Computed values

Compound & Symmetry & Theory & Interband ε2 (3 eV) & Interband ε2 (5 eV) \\
\hline
Hf$_2$Pd$_9$Sb & P4/mmm & r2SCAN meta-GGA & 19 & 8.0 \\